First-principles data

When YGe3 (I4/mmm) (on the lattice of YSi3) is calculated with GGA-PBEsol, the bulk modulus is 137 GPa.
When VCu6In (P4/mmm) (on the lattice of VPd6In) is calculated with GGA-PBEsol, the bulk modulus is 62 GPa.
When ZnHgSe2 (P-4m2) is calculated with PBEsol+D3(BJ), the bulk modulus is 75 GPa.
We ran BEEF-vdW on KLaBr4 (P4/mmm) and found that its bulk modulus is 23 GPa.
We ran GGA-PBEsol on Rb2AgCl (Cmcm) (on the lattice of Cs2AgCl) and found that its bulk modulus is 6 GPa.
When Ru3GaC (Pm-3m) (on the lattice of Co3GaC) is calculated with SOGGA, the bulk modulus is 724 GPa.
When Ba4O3 (R-3m) is calculated with MACE-MPA-0 (machine-learned potential), the bulk modulus is 32 GPa.
When MnWB (P4/mbm) (on the lattice of MoWB) is calculated with GGA-PBEsol, the bulk modulus is 141 GPa.
When ordered Mg0.5Hg0.5Se (P-6m2) is calculated with PET-MAD-S 1.6 (machine-learned potential), the bulk modulus is 47 GPa.
We ran r2SCAN+D3(BJ) on C26H12Se8 (P-1) and found that its bulk modulus is 12 GPa.
When InGa3Se4Te2 (Cm) is calculated with PET-OMAD-S+D3(BJ) (machine-learned potential), the bulk modulus is 35 GPa.
When BaLa2Pt (R-3m) is calculated with PET-OMat-S (machine-learned potential), the bulk modulus is 16 GPa.
When Sc5Ag4Cd (P4/mmm) is calculated with GGA-PBEsol, the bulk modulus is 88 GPa.
We ran r²SCAN on Fe3GaC2 (P63/mmc) and found that its bulk modulus is 204 GPa.
When Na2SiS3 (Cmc21) is calculated with PET-MAD-S 1.6 (machine-learned potential), the bulk modulus is 32 GPa.
We ran GGA-PBEsol on Na2ThSb2 (P-3m1) and found that its bulk modulus is 37 GPa.